First-principles data

orthorhombic Y4RuGe8 in Pmm2, #25 by r2SCAN meta-GGA => reflectance (450 nm) 44 %, reflectance (550 nm) 44 %, reflectance (633 nm) 49 %, reflectance (650 nm) 50 %
tetragonal ScMo in P4/nmm, #129 by r2SCAN meta-GGA => reflectance (450 nm) 49 %, reflectance (550 nm) 53 %, reflectance (633 nm) 55 %, reflectance (650 nm) 56 %
monoclinic Y4Te5Se in C2/m, #12 by r²SCAN+rVV10 => reflectance (450 nm) 36 %, reflectance (550 nm) 38 %, reflectance (633 nm) 37 %, reflectance (650 nm) 36 %
SrMg4 in I4/m by r2SCAN meta-GGA => reflectance (450 nm) 77 %, reflectance (550 nm) 80 %, reflectance (633 nm) 81 %, reflectance (650 nm) 81 %
orthorhombic BaLaZn4 in Imm2, #44 by r2SCAN meta-GGA => reflectance (450 nm) 55 %, reflectance (550 nm) 65 %, reflectance (633 nm) 61 %, reflectance (650 nm) 60 %
LaAuTe in P4/nmm by r²SCAN+rVV10 => reflectance (450 nm) 39 %, reflectance (550 nm) 47 %, reflectance (633 nm) 45 %, reflectance (650 nm) 46 %
Ba3Sr2In4 in P-3m1 by r2SCAN meta-GGA => reflectance (450 nm) 51 %, reflectance (550 nm) 60 %, reflectance (633 nm) 59 %, reflectance (650 nm) 59 %
tetragonal Hf2In5 in P4/mbm, #127 by r2SCAN meta-GGA => reflectance (450 nm) 51 %, reflectance (550 nm) 55 %, reflectance (633 nm) 55 %, reflectance (650 nm) 56 %
tetragonal Ba3Lu2O7 in I4/mmm, #139 by r2SCAN meta-GGA => reflectance (450 nm) 2 %, reflectance (550 nm) 10 %, reflectance (633 nm) 38 %, reflectance (650 nm) 40 %
monoclinic Hf6CO in C2/m, #12 by r2SCAN meta-GGA => reflectance (450 nm) 49 %, reflectance (550 nm) 52 %, reflectance (633 nm) 52 %, reflectance (650 nm) 53 %
tetragonal CaLaS2 in P4/mmm, #123 by r2SCAN meta-GGA => reflectance (450 nm) 7 %, reflectance (550 nm) 11 %, reflectance (633 nm) 9 %, reflectance (650 nm) 9 %
LaAg3In2 in Cmmm by r2SCAN meta-GGA => reflectance (450 nm) 51 %, reflectance (550 nm) 56 %, reflectance (633 nm) 62 %, reflectance (650 nm) 62 %
orthorhombic LaRuZn2 in Pnma, #62 by r2SCAN meta-GGA => reflectance (450 nm) 52 %, reflectance (550 nm) 53 %, reflectance (633 nm) 52 %, reflectance (650 nm) 52 %
YSc2Pt2In3 in Amm2 by r2SCAN meta-GGA => reflectance (450 nm) 50 %, reflectance (550 nm) 56 %, reflectance (633 nm) 60 %, reflectance (650 nm) 61 %
Hf4C2Te in R-3m by r2SCAN meta-GGA => reflectance (450 nm) 34 %, reflectance (550 nm) 39 %, reflectance (633 nm) 48 %, reflectance (650 nm) 52 %
tetragonal Hf4Ir5Zn in P4/mmm, #123 by r2SCAN meta-GGA => reflectance (450 nm) 42 %, reflectance (550 nm) 41 %, reflectance (633 nm) 47 %, reflectance (650 nm) 49 %
orthorhombic Y2NiCu3 in Pmm2, #25 by r2SCAN meta-GGA => reflectance (450 nm) 56 %, reflectance (550 nm) 56 %, reflectance (633 nm) 61 %, reflectance (650 nm) 63 %
tetragonal Na2MnOsO6 in I4/m, #87 by r²SCAN+U => reflectance (450 nm) 38 %, reflectance (550 nm) 34 %, reflectance (633 nm) 28 %, reflectance (650 nm) 27 %
orthorhombic Ca2AgNiN2 in Pmmm, #47 by r2SCAN meta-GGA => reflectance (450 nm) 28 %, reflectance (550 nm) 26 %, reflectance (633 nm) 29 %, reflectance (650 nm) 30 %
hexagonal HoGa3 in P63/mmc, #194 by r2SCAN meta-GGA => reflectance (450 nm) 70 %, reflectance (550 nm) 69 %, reflectance (633 nm) 70 %, reflectance (650 nm) 70 %
tetragonal Ca2PdPt4Sn3 in P-4m2, #115 by r2SCAN meta-GGA => reflectance (450 nm) 44 %, reflectance (550 nm) 54 %, reflectance (633 nm) 59 %, reflectance (650 nm) 60 %
hexagonal PrRh6Ge4 in P-6m2, #187 by r2SCAN meta-GGA => reflectance (450 nm) 52 %, reflectance (550 nm) 51 %, reflectance (633 nm) 55 %, reflectance (650 nm) 56 %
orthorhombic YAu2Si in Pnma, #62 by r2SCAN meta-GGA => reflectance (450 nm) 53 %, reflectance (550 nm) 52 %, reflectance (633 nm) 51 %, reflectance (650 nm) 51 %
orthorhombic Ca3Ir2As3 in Cmcm, #63 by r2SCAN meta-GGA => reflectance (450 nm) 35 %, reflectance (550 nm) 41 %, reflectance (633 nm) 43 %, reflectance (650 nm) 43 %